We ran HSE06 with spin-orbit coupling on CaSc$_2$Te$_3$ [P$\bar{3}$m1] and found that its common logarithm of the number of conduction electrons per cubic centimetre at 300 K at the HSE06 level is 20.96.